Computed values

Compound & Case & Functional & Remark & Ir 4f7/2 BE (vs. EF, one-point calibration to experiment) [eV] & XPS chemical shift of Ir 4f7/2 from the substrate component [eV] \\
\hline
Ir(111) surface with a 1/4 ML (2×2) oxygen overlayer in fcc hollow sites & surface Ir atom (bonded to 9 Ir, and to S of the adsorbate; 1.0 Å below the adsorbate-free surface's top heavy atom) beside intact adsorbed SF4, coverage 0.98 per nm² & RPBE ΔSCF on r2SCAN+rVV10 geometries & its lab check passed, but had no case like this; at best metastable, as a reacted form is lower & 60.54 & -0.27 \\